orthorhombic GaAl2N3 in Imm2, no. 44 (+1% biaxial strain in the (001) plane) was studied in PBEsol, where its wavenumber of the lowest-lying optical phonon at the Brillouin zone centre (negative if imaginary) equals 214.8 cm⁻¹, its lattice thermal conductivity at 300 K, averaged over x, y and z equals 99.21 W/mK and its κl,avg (300 K, no isotope scattering) equals 103.7 W/mK.
Within r²SCAN, monoclinic La2Fe2Al2C in C2/m, no. 12 is found to have a ΔEf of -0.19 eV/atom.
Within SCAN+rVV10, tetragonal MgPt2Ga in I4/mmm, no. 139 is found to have a calculated VBM–CBM gap of 0.00 eV.
Within HSE06, tetragonal ordered Mg0.5Cd0.25Zn0.25Te in I-42m, no. 121 is found to have a calculated VBM–CBM gap of 2.41 eV.
Within r2SCAN+D3(BJ)-ATM, hexagonal FrLaO2 in P63/mmc, no. 194 (remark: doubtful) is found to have a directional harmonic mean hole mass ⟨1/mh*⟩⁻¹ of 1.215 m₀.
Within r²SCAN, YRhAuAg in Pmmm is found to have a calculated VBM–CBM gap of 0.00 eV.
Within PET-OMAD-S (machine-learned potential), BAl4As4Sb in Imm2 is found to have a ΔEf of -0.14 eV/atom.
Ca2OsO6 in P-3 was studied in HSE06, where its average electron effective mass equals 1.02 m₀.
rhombohedral BeCd3Te4 in R3m, no. 160 was studied in r²SCAN, where its ΔEf equals -0.47 eV/atom.
In2AsPSe6Te2 in P1 was studied in PBEsol, where its ΔEf equals -0.14 eV/atom.
Within PBEsol, ZrIrBi in F-43m is found to have a ν_VRH of 0.318, an isotropic aggregate VP of 4.302 km s⁻¹, a S-wave velocity of the polycrystalline material of 2.224 km s⁻¹ and a Debye temperature (elastic) of 265.0 K.
Within PBEsol, 27R-silicon carbide (+0.8% biaxial strain in the (0001) plane) is found to have a wavenumber of the lowest-lying optical phonon at the Brillouin zone centre (negative if imaginary) of 98.48 cm⁻¹, a direction-averaged optical dielectric constant of 7.226, a zero-frequency electronic refractive index (directional average) of 2.688 and an extraordinary minus ordinary refractive index of 0.041. In the lab, unstrained SiC (moissanite, P63mc) shows a refractive index of 2.69 (single crystal). In the lab, unstrained SiC (phase not stated) shows an electronic permittivity of 6.7 (approximate) and a size of the birefringence of 0.043 (visible).